Simulation summary

Formula & Symmetry & System & Functional & DOS near E$_F$ (about ±0.4 eV) [states/eV per atom] \\
\hline
Sn$_6$Se$_5$S & P-62m, no. 189 & with the lattice vectors of Pb$_6$Se$_5$S & r²SCAN & 0.128 \\